Simulation summary

formula & space group & theory & remark & highest phonon wavenumber at q = 0 (without LO–TO splitting) [cm⁻¹] \\
\hline
LaGa$_2$Si$_2$ & #164 & SevenNet-0 (machine-learned potential) & without LO-TO splitting & 285 \\